## BiP3S2Y6 in C2/m
r2SCAN meta-GGA results
mean Bader atomic volume of yttrium: 15.6 Å3
mean Bader atomic volume of bismuth: 38.9 Å3
mean Bader atomic volume of phosphorus: 31.1 Å3
mean Bader atomic volume of sulfur: 29.8 Å3

## Au7BaGe2 in Cmmm
r2SCAN meta-GGA results
mean Bader atomic volume of barium: 25.9 Å3
mean Bader atomic volume of gold: 24.9 Å3
mean Bader atomic volume of germanium: 15.1 Å3

## Pt5AlSn in P4/mmm
r2SCAN meta-GGA results
mean Bader atomic volume of platinum: 19.2 Å3
mean Bader atomic volume of aluminum: 5.0 Å3
mean Bader atomic volume of tin: 16.1 Å3

## Ba2InO6Pu in I4/m
r2SCAN+U results
mean Bader atomic volume of barium: 23.2 Å3
mean Bader atomic volume of indium: 11.3 Å3
mean Bader atomic volume of plutonium: 14.1 Å3
mean Bader atomic volume of oxygen: 14.0 Å3

## IrRhTaV in I-4m2
r2SCAN meta-GGA results
mean Bader atomic volume of tantalum: 12.9 Å3
mean Bader atomic volume of vanadium: 9.8 Å3
mean Bader atomic volume of rhodium: 16.8 Å3
mean Bader atomic volume of iridium: 19.9 Å3

## B8 aluminium arsenide
r2SCAN meta-GGA results
mean Bader atomic volume of aluminum: 6.7 Å3
mean Bader atomic volume of arsenic: 29.5 Å3

## Al6MgSc5 in Immm
r2SCAN meta-GGA results
mean Bader atomic volume of scandium: 12.6 Å3
mean Bader atomic volume of magnesium: 6.4 Å3
mean Bader atomic volume of aluminum: 26.5 Å3

## sodium pyrosulphate in P-1
r2SCAN meta-GGA results
mean Bader atomic volume of sodium: 8.7 Å3
mean Bader atomic volume of sulfur: 3.7 Å3
mean Bader atomic volume of oxygen: 16.3 Å3

## Ga5ScZn in P4/mmm
r2SCAN meta-GGA results
mean Bader atomic volume of scandium: 11.6 Å3
mean Bader atomic volume of zinc: 14.2 Å3
mean Bader atomic volume of gallium: 19.5 Å3

## Al4Au3La2Sb in P-4m2
r2SCAN meta-GGA results
mean Bader atomic volume of lanthanum: 23.0 Å3
mean Bader atomic volume of gold: 33.5 Å3
mean Bader atomic volume of aluminum: 9.7 Å3
mean Bader atomic volume of antimony: 30.4 Å3

## strontium zinc oxysulfide in P6_3mc
r2SCAN meta-GGA results
mean Bader atomic volume of strontium: 17.8 Å3
mean Bader atomic volume of zinc: 13.1 Å3
mean Bader atomic volume of oxygen: 17.4 Å3
mean Bader atomic volume of sulfur: 28.3 Å3

## CuAu6Zn2 in C2/m
r2SCAN meta-GGA results
mean Bader atomic volume of copper: 11.5 Å3
mean Bader atomic volume of gold: 18.5 Å3
mean Bader atomic volume of zinc: 11.3 Å3

## Fe2MnSn in I4mm
r2SCAN meta-GGA results
mean Bader atomic volume of iron: 13.4 Å3
mean Bader atomic volume of manganese: 12.5 Å3
mean Bader atomic volume of tin: 19.2 Å3

## Sc5Co2Pt in I4/mcm
r2SCAN meta-GGA results
mean Bader atomic volume of scandium: 12.5 Å3
mean Bader atomic volume of cobalt: 23.8 Å3
mean Bader atomic volume of platinum: 39.1 Å3

## C3Hf4Sn in P6_3/mmc
r2SCAN meta-GGA results
mean Bader atomic volume of hafnium: 12.4 Å3
mean Bader atomic volume of tin: 27.5 Å3
mean Bader atomic volume of carbon: 14.1 Å3

## dipotassium hexafluorostannate in P4_2/mnm
r2SCAN meta-GGA results
mean Bader atomic volume of potassium: 20.2 Å3
mean Bader atomic volume of tin: 9.3 Å3
mean Bader atomic volume of fluorine: 18.0 Å3

## C4H18B2P2 in P21/c
r2SCAN+rVV10 results
mean Bader atomic volume of carbon: 12.9 Å3
mean Bader atomic volume of hydrogen: 8.4 Å3
mean Bader atomic volume of boron: 4.0 Å3
mean Bader atomic volume of phosphorus: 12.8 Å3

## Br3CsLi2 in Immm
r2SCAN+rVV10 results
mean Bader atomic volume of cesium: 37.8 Å3
mean Bader atomic volume of lithium: 3.9 Å3
mean Bader atomic volume of bromine: 41.5 Å3

## GaHfRh4Zn2 in P4/mmm
r2SCAN meta-GGA results
mean Bader atomic volume of hafnium: 11.8 Å3
mean Bader atomic volume of rhodium: 17.1 Å3
mean Bader atomic volume of zinc: 11.0 Å3
mean Bader atomic volume of gallium: 11.3 Å3

## O8Rb3SnTl3 in R-3m
r2SCAN meta-GGA results
mean Bader atomic volume of rubidium: 23.6 Å3
mean Bader atomic volume of thallium: 16.7 Å3
mean Bader atomic volume of tin: 10.6 Å3
mean Bader atomic volume of oxygen: 15.0 Å3

## zinc selenite in P2_1/c
r2SCAN meta-GGA results
mean Bader atomic volume of zinc: 10.2 Å3
mean Bader atomic volume of selenium: 16.2 Å3
mean Bader atomic volume of oxygen: 14.9 Å3

## Rb2Pt(OH)6 in P-3
r2SCAN+rVV10 results
mean Bader atomic volume of rubidium: 24.6 Å3
mean Bader atomic volume of platinum: 12.6 Å3
mean Bader atomic volume of oxygen: 15.1 Å3
mean Bader atomic volume of hydrogen: 1.9 Å3

## FeGeS in P2_1/c
r2SCAN meta-GGA results
mean Bader atomic volume of iron: 10.4 Å3
mean Bader atomic volume of germanium: 14.7 Å3
mean Bader atomic volume of sulfur: 16.8 Å3

## FeMoNi in C2/m
r2SCAN meta-GGA results
mean Bader atomic volume of molybdenum: 14.1 Å3
mean Bader atomic volume of iron: 11.4 Å3
mean Bader atomic volume of nickel: 12.0 Å3